{"formula": "orthorhombic TiLa2O5", "case": "-2% uniaxial strain along [100]", "xc": "AM05", "calculated electronic band gap [eV]": 3.3}
{"formula": "Au3TlO2", "sg": "P-3m1", "xc": "HSE06@PBE", "calculated electronic band gap [eV]": 1.3}
{"formula": "Au4La3", "sg": "R-3", "xc": "DFT-r2SCAN", "calculated electronic band gap [eV]": 0.0}
{"formula": "Hf2CaSrO6", "sg": "I-42m", "case": "on the lattice of SrCaTi2O6", "xc": "DFT-HSE06", "calculated electronic band gap [eV]": 6.1}
{"formula": "TiSiO4", "sg": "P-3m1", "xc": "PBE0", "calculated electronic band gap [eV]": 5.5}
{"formula": "Rb2Mg2SbBi", "sg": "P4mm", "case": "on the lattice of K2Mg2SbBi", "xc": "PBE+D3(BJ)", "calculated electronic band gap [eV]": 1.0}
{"formula": "SiSe2", "sg": "P-3m1", "xc": "DFT-HSE06", "calculated electronic band gap [eV]": 1.0, "expt.": "SiSe2 (phase not stated): band gap = 2.4 eV"}
{"formula": "Ti2NbVN4", "sg": "C2/m", "case": "-0.8% biaxial strain in the (100) plane", "xc": "DFT-PBE", "calculated electronic band gap [eV]": 0.0}
{"formula": "LiSbOSe", "sg": "R3m", "xc": "DFT-r2SCAN", "calculated electronic band gap [eV]": 1.6}
{"formula": "beta-HGaO2", "sg": "Pmn2_1", "xc": "B3LYP", "calculated electronic band gap [eV]": 5.6, "expt.": "HGaO2 (α, orthorhombic, Pnma): optical gap = 5.27 eV (direct allowed, sol-gel film on quartz annealed at 300 C, UV-VIS absorption)"}
{"formula": "AlN", "sg": "F-43m", "xc": "GW (G0W0 from PBE)", "calculated electronic band gap [eV]": 4.6, "expt.": "band gap = 5.34 eV (zinc blende, indirect)"}
{"formula": "ReVSe4", "sg": "P-3m1", "case": "at 0.5 GPa", "xc": "vdW-DF-cx", "calculated electronic band gap [eV]": 0.0}
{"formula": "RhNiAl2", "sg": "P4/mmm", "case": "-3.6% biaxial strain in the (001) plane, other dimensions held", "xc": "DFT-PBEsol", "calculated electronic band gap [eV]": 0.0}
{"formula": "NbCuNa2O4", "sg": "P-6m2", "case": "at 6 GPa", "xc": "DFT-PBE", "calculated electronic band gap [eV]": 0.0}
{"formula": "Al3GaMg2O8", "sg": "Cm", "case": "+0.75% uniaxial strain along [010]", "xc": "PBEsol+D3", "calculated electronic band gap [eV]": 3.3}
{"formula": "GaInNAs", "sg": "P3m1", "xc": "TPSS", "calculated electronic band gap [eV]": 0.0}